Computed values

fluorite-type HgF2
functional: DFT (PBE)
remark: without LO-TO splitting
highest-frequency Γ mode without LO–TO splitting: 217 1/cm

trigonal NbTiCa2Se6 [P-3m1]
functional: PET-OMAD-S (machine-learned potential)
lowest optical phonon frequency at Γ (imaginary shown as negative): -83.29 1/cm

InSb3S6, sheet
functional: DFT (PBEsol)
average nearest-neighbor distance ⟨d_NN⟩: 2.621 angstrom
vertical height h between the lowest and highest atoms: 6.355 angstrom
a: 3.837 angstrom
length of lattice vector b: 6.710 angstrom
d_avg (S site to first-shell neighbours): 2.735 angstrom

TiNbCrN3 [P-3m1], P-3m1 order with 0% unlike pairs
functional: PET-OMat-S (machine-learned potential)
volume per atom: 9.8 Å^3/atom